compound	symmetry	theory	effective LO phonon energy ħω_LO [meV]
Y$_2$Ti$_2$O$_5$S$_2$	I4/mmm, tetragonal	DFT-r2SCAN	71
Ge$_3$SeS$_2$	P2$_1$/m, monoclinic	r²SCAN+rVV10 and r²SCAN	29